compound, case, functional, remark, fractional soft-mode contribution to ε_ion along c
perovskite SrTiO3 with 1 La for Sr and 1 Al for Ti in 4 formula units, "lowest arrangement found, (001) film at +2% biaxial strain, space group P1, pseudocubic axes a ≤ b", r2SCAN+rVV10, "this method missed its lab check; functionals disagree on how polar it is; for one orientation of the dopants; the cell is polar, so this may be a frozen ferroelectric's response; r2SCAN+rVV10 missed a lab check of how strain shifts anatase's soft mode; omits the quantum motion that keeps real SrTiO3 non-polar", 0.20